Relaxed structures from a DFT study of the aqueous cleavage of the Si-N bond of Si(OH)F2-NHSiH3 (a cluster model of silicon nitride) by two HF; 3 further explicit waters, its parts already together

They can include metastable forms and fragments. Learned potentials proposed many of the starting structures.

The reactants' complex (4 F, 13 H, 1 N, 4 O and 2 Si atoms, singlet), relaxed in B3LYP-D4 in a continuum of water:
24
pbc="F F F"
O -0.982 -0.059 -1.862
Si -1.12 1.333 -1.086
F -1.859 2.331 -2.102
F -2.14 1.251 0.151
N 0.349 1.965 -0.514
Si 1.921 1.884 -1.302
F -1.324 -0.701 2.877
F 2.077 -1.527 0.876
O -0.027 -2.211 -0.668
O -2.097 -2.095 1.077
O 0.966 0.335 1.911
H -0.578 -0.872 -1.438
H 0.233 2.808 0.06
H 2.962 2.045 -0.261
H 2.083 2.951 -2.319
H 2.025 0.559 -1.948
H -1.67 -1.29 2.104
H 1.611 -0.726 1.338
H 0.116 -3.001 -1.213
H 0.81 -2.055 -0.173
H -2.822 -1.664 0.597
H -1.36 -2.196 0.418
H 0.122 0.009 2.304
H 0.703 0.927 1.173

The products' complex (4 F, 13 H, 1 N, 4 O and 2 Si atoms, singlet), relaxed in B3LYP-D4 in a continuum of water:
24
pbc="F F F"
O 0.818 0.942 -0.482
Si 0.484 0.879 -2.099
F 1.736 -0.257 -2.392
F -0.774 1.986 -1.873
N -1.193 1.326 1.336
Si -2.827 1.217 0.539
F -0.581 -0.192 -2.731
F 1.205 1.903 -3.148
O 2.068 -2.707 -1.215
O 2.007 -1.054 0.949
O -0.23 -0.994 2.589
H 1.283 -3.267 -1.315
H -0.415 1.365 0.626
H -3.782 0.932 1.628
H -2.73 0.101 -0.417
H -3.089 2.519 -0.095
H -0.755 -1.794 2.435
H 1.399 0.261 -0.064
H -0.96 0.47 1.904
H -1.097 2.14 1.957
H 2.075 -1.768 0.265
H 0.577 -1.104 2.031
H 2.888 -0.983 1.349
H 1.895 -1.922 -1.775

An intermediate (4 F, 13 H, 1 N, 4 O and 2 Si atoms, singlet), relaxed in B3LYP-D4 in a continuum of water:
24
pbc="F F F"
O 1.172 -1.06 -1.216
Si 0.305 0.226 -1.865
F -0.327 -0.766 -3.087
F 1.041 1.162 -2.987
N -1.319 0.646 -1.307
Si -1.656 2.12 -0.387
F -2.138 -1.221 0.179
F 0.966 1.23 -0.634
O 1.693 -1.411 1.292
O -0.579 -2.077 2.233
O 2.003 1.068 1.887
H -2.014 0.488 -2.043
H -1.77 -0.469 -0.418
H -1.219 1.947 1.015
H -3.128 2.297 -0.422
H -1.014 3.317 -0.978
H -1.2 -1.807 1.52
H 1.058 -1.9 -1.686
H 1.52 -1.304 0.294
H 1.881 -0.461 1.628
H 0.796 -1.711 1.706
H -0.688 -3.037 2.323
H 2.923 1.369 1.949
H 1.692 1.353 1.003

An intermediate (4 F, 13 H, 1 N, 4 O and 2 Si atoms, singlet), relaxed in B3LYP-D4 in a continuum of water:
24
pbc="F F F"
O 1.117 0.138 0.182
Si 0.964 1.621 -0.501
F 2.562 1.736 -0.975
F 0.454 1.811 -2.039
N -0.934 1.599 -0.002
Si -1.378 1.713 1.749
F 1.093 -3.545 -0.446
F 1.089 2.974 0.406
O -0.501 -1.993 0.453
O 3.091 -1.593 -0.309
O -2.284 -0.772 -1.212
H -2.165 -0.886 -2.168
H -1.384 2.38 -0.497
H -0.334 1.039 2.54
H -1.467 3.15 2.073
H -2.686 1.046 1.917
H 0.362 -2.906 -0.08
H -3.242 -0.826 -1.068
H 3.704 -1.771 0.421
H 0.059 -1.175 0.482
H 2.511 -2.382 -0.355
H -1.369 0.756 -0.425
H -1.22 -1.738 -0.175
H 1.955 -0.378 0.03
